Calculated properties

1. (001) Sn₇Hg₂Au₆Co₆Nb₇ surface (space group Amm2): learned potential, on a structure that it relaxed and DFT didn't oxygen adsorption energy predicted by a machine-learning interatomic potential on a structure optimised by the potential rather than by DFT 2.35 eV, E_ads of OOH (MLIP energy and geometry, no DFT relaxation) 4.24 eV, O adsorption energy minus OOH adsorption energy from a machine-learned potential (geometry optimised with that potential, not DFT) -1.89 eV
2. TlPd2O4 (space group I41/a), (121) surface: learned potential, on a structure that it relaxed and DFT didn't oxygen adsorption energy predicted by a machine-learning interatomic potential on a structure optimised by the potential rather than by DFT 2.44 eV, chlorine adsorption energy predicted by a machine-learning interatomic potential on a structure optimised by the potential rather than by DFT -0.69 eV, adsorption energy of O relative to that of Cl from a machine-learned potential, on a structure relaxed with that potential rather than DFT 3.13 eV
3. rhodium monotelluride (RhTe) (space group P6₃/mmc), (101̄1) face, slab: large: learned potential, on a structure that it relaxed and DFT didn't oxygen adsorption energy predicted by a machine-learning interatomic potential on a structure optimised by the potential rather than by DFT 2.21 eV, E_ads of OH (MLIP energy and geometry, no DFT relaxation) 1.06 eV, O adsorption energy minus OH adsorption energy from a machine-learned potential (geometry optimised with that potential, not DFT) 1.15 eV
4. TaWSb (tantalum tungsten antimonide) (space group P4/nmm), (001) face, slab: large: learned potential, on a structure that it relaxed and DFT didn't oxygen adsorption energy predicted by a machine-learning interatomic potential on a structure optimised by the potential rather than by DFT 1.43 eV